First-principles data

Crystal  Symmetry  Theory  Remark  Result
orthorhombic barium monosilicide (101)  Pnma  DFT-r2SCAN  -  r2SCAN activation energy for NH3 dissociation from the gas phase 0.00 eV; r2SCAN NH3* dissociation barrier 0.56 eV; NH3 dissociation TS energy (r2SCAN) -0.25 eV; r2SCAN-calculated energy of nondissociative adsorption of NH3 -0.81 eV; r2SCAN energy of NH3 fragments coadsorbed on neighboring sites -1.61 eV
tetragonal Ti5SiSb2  I4/mcm  DFT-r2SCAN  -  calculated density 6.14 g/cm³; signed distance to the hull of all other phases (positive above) -36 meV atom⁻¹; E_coh 4.85 eV/atom; DOS at the Fermi level 0.79 per eV per atom
rhombohedral BaHgF4  R-3m  DFT-r2SCAN  -  net spin moment 0.0 μB/atom
pyrolusite (manganese dioxide)  -  r²SCAN+U  -  G 119 GPa; modulus of elasticity in tension 308 GPa
cubic La2Ru2Al3 (100)  I213  DFT-r2SCAN  -  workfunction 2.5 eV
GaAs with 30% AlAs, doped with 10^20.7 cm⁻³ Mg, grown at 900 °C with anion share 0.75 and 10^−1 bar of hydrogen, annealed at 400 °C  -  VASP (PBEsol with hybrid band edges)  in holes, at the solubility limit  common logarithm of the doping limit per cubic centimetre 18.84
triclinic Si3O5(O2)  P1  DFT-r2SCAN  -  calculated density 2.45 g/cm³; E_coh 5.93 eV/atom
hexagonal Pd6SiAs2  P-62m  DFT-r2SCAN  -  calculated energy gap 0.0 eV